[r2SCAN+rVV10 on rescaled PBEsol geometries] cubic Ta in Im-3m, no. 229, kink in the step along [1-11] on the (110) surface, unreconstructed, from the vicinal (13 11 -4) and (11 7 -2) surfaces with kinks 9.5 and 7.6 Å apart and terraces 9.6 and 9.0 Å wide, mean of its two sorts of kink (remark: this method missed its lab check; not converged with the slab's thickness or the k-mesh): kink formation energy = 102 meV, mean distance between thermal kinks (estimated at 25 °C for independent kinks) = 7.8 nm, mean distance between thermal kinks (estimated at 200 °C for independent kinks) = 2.0 nm, mean distance between thermal kinks (estimated at 400 °C for independent kinks) = 1.1 nm